First-principles data

compound  symmetry  system  theory  result
BFe6Zn2  Fm-3m  -  r2SCAN  shortest Fe–B distance 1.98 Å; shortest Fe–Zn distance 2.65 Å
Cr3La2O12  Fddd  -  r²SCAN+SOC  spin splitting of the valence band 0.00 meV; linear-in-k valence-band spin-splitting parameter 0.00 eV Å; spin-orbit-induced spin splitting in the conduction band 0.00 meV; conduction-band spin-splitting coefficient α 0.00 eV Å
MnSiV2  Ama2  -  r2SCAN  formation energy -0.5 eV/atom
Al4Co2Fe  I4/mmm  -  r2SCAN  mean Bader basin volume V_Bader of Fe 21.8 Å3; mean Bader basin volume V_Bader of Co 20.4 Å3; mean Bader basin volume V_Bader of Al 7.2 Å3
ScTaIr2Sb2  Pmn21  -  r2SCAN  mean Bader basin volume V_Bader of Sc 11.0 Å3; mean Bader basin volume V_Bader of Ta 15.0 Å3; mean Bader basin volume V_Bader of Ir 24.6 Å3; mean Bader basin volume V_Bader of Sb 23.4 Å3
LiScSeS  R3m  -  r2SCAN  shortest Sc–S distance 2.60 Å; shortest Li–S distance 2.68 Å; shortest Sc–Se distance 2.69 Å
GeIr2Se5  P2/m  -  r²SCAN+rVV10  formation energy -0.5 eV/atom
BiSn3  Immm  -  r²SCAN+rVV10  cell volume per atom 29 Å³/atom
(NH4)2NaInF6  Fm-3m  -  r2SCAN  1s-projected electron count per H site in the occupied bands 0.4; hydrogen 1s band centre (filled states only, valence band top at zero) -5.69 eV; 2p-projected electron count per F site in the occupied bands 5.7; fluorine 2p band centre (filled states only, valence band top at zero) -0.74 eV
Cu3Pd3Pt2  Immm  -  r2SCAN  imaginary part of the dielectric constant due to interband transitions at 3 eV 11; imaginary part of the dielectric constant due to interband transitions at 5 eV 5.0
NaBaFe4As4  Cmmm  -  r2SCAN  magnitude of CQ(Ba) 29.1 MHz; highest ν_NQR(Ba) 14.6 MHz; main component Vzz of the EFG tensor at Fe 3.14 ×10²¹ V/m²; ηQ(Fe) 0.92
AsNbO5  Pna2_1  -  HSE06  calculated lowest direct bandgap 4.43 eV; calculated band gap with SOC 4.38 eV
CaLa2HfO6  R3  -  r2SCAN  2p-projected electron count per O site in the occupied bands 4.9; oxygen 2p band centre (filled states only, valence band top at zero) -1.40 eV
Cu2F7K2Rb  I4/mmm  -  HSE06  calculated lowest direct bandgap 3.53 eV
Sc2Cu3Ag  P4mm  -  r2SCAN  bulk modulus B 108 GPa
C5H6N2O5  P-1  -  r²SCAN+rVV10  C45 -6.5 GPa; C46 11.1 GPa; C56 -5.0 GPa
CGd2N2O2  P6_3/mmc  -  r2SCAN  E above hull 0.0 meV/atom; cohesive energy per atom 6.73 eV/atom; mass density 6.31 g/cm^3
Ag2HfRb2Se4  C222  -  r²SCAN+rVV10  mh* along a 0.65 m0; hole mass parallel to the c-axis 0.71 m0; effective hole mass parallel to b 2.3 m0
CeNa3S6Y2  C2/m  -  r2SCAN  conduction-band effective mass 0.83 m0
PtRhTa2  P4/mmm  -  r2SCAN  DOS at EF with SOC 0.61 per eV per atom; cohesion energy calculated with SO coupling 6.99 eV/atom
GaO12Pu3Rb2  C2/m  -  HSE06  calculated electronic band gap 2.5 eV
C16H10F4O2S2  C2/c  -  r²SCAN+rVV10 shifted to the HSE06 gap  absorption threshold for vertical transitions at α = 1 μm⁻¹ 3.55 eV; calculated absorption onset energy minus bandgap 0.02 eV; absorption threshold for vertical transitions at α = 10 μm⁻¹ 3.72 eV; α at 589 nm (direct transitions only) 0.00 per μm; maximum theoretical PV efficiency for a 0.5-micrometer-thick absorber (direct absorption only) 1.1 %
AsF6SnTl  P3  -  r²SCAN+rVV10  E above hull 92 meV/atom; cohesive energy per atom 3.83 eV/atom; mass density 5.43 g/cm^3; heat of formation with spin-orbit effects included -2.227 eV/atom
Ca2Cu3Zn4  Fmmm  -  r2SCAN  energy width ΔE of the hyperbolic window 0.00 eV; avg. Im ε_inter for λ from 800 to 2500 nm 48
NNbO2Sr  P4mm  -  r2SCAN  conduction-band effective mass 0.62 m0
Al2GeLaPd  I4mm  -  r2SCAN  shortest Pd–Al distance 2.46 Å; shortest Pd–Ge distance 2.52 Å; shortest La–Ge distance 3.15 Å
SrCrIrO6  P312  -  HSE06  calculated electronic band gap 1.7 eV
α-O7P2Sn2  P2_1/c  119Sn Mössbauer effect  r2SCAN  Sn Mössbauer isomer shift with respect to CaSnO3 or SnO2 3.45 mm/s; quadrupole splitting ΔEQ of Sn 1.73 mm/s; main component Vzz of the EFG tensor at Sn -20.9 ×10²¹ V/m²; ηQ(Sn) 0.12
Ga3MgRh4Sr2  P-4m2  -  r2SCAN  main component Vzz of the EFG tensor at Sr 0.34 ×10²¹ V/m²; ηQ(Sr) 0.59; magnitude of CQ(Sr) 2.49 MHz; highest ν_NQR(Sr) 0.404 MHz; main component Vzz of the EFG tensor at Mg 0.46 ×10²¹ V/m²; ηQ(Mg) 0.00
IrMgO6Rh2  R3  -  HSE06  calculated lowest direct bandgap 1.81 eV
Hf3P2Sb2Zr  P3m1  -  r2SCAN  unscreened free-electron (Drude) plasma energy 2.54 eV; minimum Drude plasma frequency over polarization directions 2.23 eV; lowest plasmon frequency 18.70 eV; solar-weighted absorptance of an optically thick sample 48 %; visible transmittance T_vis at a film thickness of 10 nm 30 %; energy width ΔE of the hyperbolic window 0.00 eV
Hf2SeZr  Cmcm  -  r2SCAN  unscreened free-electron (Drude) plasma energy 2.95 eV; minimum Drude plasma frequency over polarization directions 2.56 eV; lowest plasmon frequency 18.96 eV; solar-weighted absorptance of an optically thick sample 43 %; visible transmittance T_vis at a film thickness of 10 nm 21 %; energy width ΔE of the hyperbolic window 0.00 eV